According to one-shot HSE06 on r²SCAN+rVV10 orbitals and geometries, a free-standing (100) film of 6 cation layers cut from brookite (Pbca) TiO2 (indexed on a 9.2 × 5.4 × 5.1 Å cell, with 1 H2O taken up on each face per 28 Å² cell) (remark: not checked against measurements; these methods wrongly put other TiO2 phases below rutile) has an energy above the bulk rutile polymorph (P42/mnm) plus free H2O at 0 K of 52.2 meV per cation and a total energy of the uncleaved crystal relative to that of bulk rutile (space group P42/mnm) of -42.7 meV per cation.